[BEEF-vdW on rescaled rev-vdW-DF2 geometries] B substituting for one Mo atom 0.7 Å beneath the stepped Mo(321) surface (remark: the same calculation in rev-vdW-DF2 missed its lab check on pure metals): ΔE_sub (B from BH3(g) − 3/2 H2(g), Mo to Mo(s)) = -0.30 eV, segregation energy relative to the equivalent site 4.0 Å below the surface (negative if this site is favored) = -1.43 eV
[scalar-relativistic MP2] isolated system of one neutral tin atom and one neutral lead atom, lowest electronic state found, relative to the separate atoms (remark: not checked against measurements): interaction energy at a separation of 0.9 Å = 563.3 eV, interaction energy at a separation of 1 Å = 357.4 eV, interaction energy at a separation of 1.1 Å = 227.3 eV
[r2SCAN+rVV10] clean GaN(10-10), reaction MoO2Cl2 → MoO2Cl* + Cl* (dissociative adsorption), 0.99 nm² cell (remark: the saddle covers only a later part of the step; the saddle may be that of another motion): Bader charge on the reacting Ga atom in the transition state = 1.68 e, Bader charge on the reacting N atom in the transition state = -1.60 e, Bader charge on the reacting Mo atom in the transition state = 2.47 e, Bader charge on the reacting Cl atom in the transition state = -0.61 e
[rev-vdW-DF2] Mo2Cl10 in the solid state, molecular crystal, space group P-1, 1 formula unit per primitive cell (remark: the crystal has an imaginary mode; the crystal's electronic state is unsure): ⟨Mo–Cl⟩ = 2.353 angstrom, shortest intermolecular chlorine–chlorine contact distance = 3.42 angstrom, nearest Mo–Cl distance between neighboring molecules = 4.23 angstrom
[scalar-relativistic r2SCAN] isolated system of one neutral nitrogen atom and one neutral lanthanum atom, lowest electronic state found, classical scattering by the repulsive part of the potential, N striking La at rest, by laboratory energy (remark: not checked against measurements): Sn at 110 eV = 54.3 eV Å², Sn at 330 eV = 99.2 eV Å², Sn at 1101 eV = 159 eV Å², Sn at 3303 eV = 216 eV Å²
[r2SCAN] molybdenum sulfide (Mo3S4) [R-3], r2SCAN structure: product of bulk resistivity and electron mean free path for current along a, with constant mean free path = 37.1 ×10⁻¹⁶ Ω m², c-axis ρ₀λ figure of merit in the constant-mean-free-path approximation = 32.1 ×10⁻¹⁶ Ω m², product of bulk resistivity and electron mean free path ρ0λ (constant λ, conductivity averaged over directions) = 35.3 ×10⁻¹⁶ Ω m²
[RPBE//r2SCAN+rVV10] clean Si(001)-(2×1) with one subsurface C atom just below the reaction site, reaction BH3(g) → BH2* + H* (dissociative adsorption) at the two atoms of one dimer (bare Si and bare Si), 2.36 nm² cell (remark: not checked against measurements): energy of adsorption before reaction, with negative values for bound states = -1.80 eV, E(product) − E(separated reactants) = -1.76 eV
[r2SCAN ΔSCF] alpha-quartz SiO2 [P3221], N on O's site next to interstitial H, charge 0, atom: N with 1 H at 1.02 Å and 2 Si at 1.69 to 1.70 Å, part of the defect (remark: such values missed their lab check): N 1s core-level binding energy shift relative to substitutional N on the O site in charge state -1 = 3.71 eV, N 1s BE shift due to initial-state effects, relative to the N-on-O defect at q = -1 = 3.20 eV, final-state contribution to the N 1s core-level shift relative to N on the O site in charge state -1 = 0.51 eV